Ti4Ta2C5 in C2/m by r2SCAN meta-GGA => net moment 0.0 μB per atom
IrZn15 in P-6m2 by r2SCAN meta-GGA => net moment 0.0 μB per atom